Calculated properties

Ag₃La₄O₄S₄ (I4̄2m) by r2SCAN meta-GGA -> ε2 at 3 eV excluding the intraband (Drude) term 0.64, ε2 at 5 eV excluding the intraband (Drude) term 6.3
Al₂Au₂Sr (I4/mmm) by r2SCAN meta-GGA -> ε2 at 0.5 eV excluding the intraband (Drude) term 51, ε2 at 0.75 eV excluding the intraband (Drude) term 28, ε2 at 1 eV excluding the intraband (Drude) term 16, ε2 at 1.25 eV excluding the intraband (Drude) term 16, ε2 at 1.5 eV excluding the intraband (Drude) term 23, ε2 at 2 eV excluding the intraband (Drude) term 17